{"compound": "Ni2Cu2Ge", "space_group": "#164", "method": "SevenNet-0 (machine-learned potential)", "formation energy [eV/atom]": -0.04}
{"compound": "MgCu", "space_group": "#63", "method": "DFT-r2SCAN", "formation energy [eV/atom]": -0.03}
{"compound": "BaAl2Sn2", "space_group": "#139", "method": "rev-vdW-DF2", "formation energy [eV/atom]": -0.29}
{"compound": "Cd3Sn3S4Se2", "space_group": "#156", "method": "mBEEF", "remark": "doubtful: it includes the strain energy of another functional's geometry", "formation energy [eV/atom]": -0.41}
{"compound": "MgZn2Se3", "space_group": "#156", "method": "PET-MAD-S 1.6 (machine-learned potential)", "formation energy [eV/atom]": -1.06}
{"compound": "TiNbMoCu", "space_group": "F-43m", "method": "SevenNet-l3i5 (machine-learned potential)", "formation energy [eV/atom]": -0.04}
{"compound": "Li2CuP", "space_group": "#216", "method": "DFT-PBEsol", "formation energy [eV/atom]": -0.52}
{"compound": "MgNi2In", "space_group": "P4/mmm", "method": "DFT-HSE06", "formation energy [eV/atom]": -0.24}
{"compound": "lanthanum zinc titanate", "space_group": "#148", "method": "SevenNet-0 (machine-learned potential)", "formation energy [eV/atom]": -3.01}
{"compound": "Y4Ge2BrCl3", "space_group": "#8", "method": "r²SCAN+D3(BJ)", "formation energy [eV/atom]": -1.94}
{"compound": "Rb2Cd2OSe2", "space_group": "#12", "method": "r²SCAN+D4", "remark": "doubtful: it includes the strain energy of another functional's geometry", "formation energy [eV/atom]": -1.18}
{"compound": "Sr3ZnO", "space_group": "#221", "method": "DFT (LDA)", "formation energy [eV/atom]": -1.22}
{"compound": "Ni3ZnAl2", "space_group": "#123", "method": "r²SCAN+rVV10", "formation energy [eV/atom]": -0.53}
{"compound": "TiTa2Nb3N6", "space_group": "#156", "method": "DFT-HSE06", "remark": "doubtful: it includes the strain energy of another functional's geometry", "formation energy [eV/atom]": -1.32}
{"compound": "WSi2C3", "space_group": "#156", "method": "RPA@r²SCAN", "formation energy [eV/atom]": 0.12}
{"compound": "ScNi2Si", "space_group": "#194", "method": "SCAN", "formation energy [eV/atom]": -0.79}